r2SCAN run on amorphous-phase InGaZnO4, In atom (bonded to 5 O; 3.91 Å from the defect) at interstitial H (charge -1; as H on metal; nearest metals Zn at 1.8 Å, In at 2.0 Å, Ga at 2.8 Å, Ga at 3.1 Å and In at 3.2 Å) (remark: such values missed their lab check, which had only other elements; a learned potential made the glass; usually not the lowest form at this charge) finished: indium-115 quadrupolar coupling C_Q = -179 MHz, quadrupolar asymmetry parameter ηQ = 0.73